DFT results

## a free-standing (-101) film of 8 cation layers cut from monoclinic (P21/c) ZrO2, with 1 HCl taken up on each face per 35 Å² cell
r2SCAN+rVV10 results
remark: the same calculation in HSE06 missed its lab check; sensitive to the arrangement of H; the k-mesh can miss a band edge
ionisation energy (from the bulk band edge, mean of both faces): 8.15 eV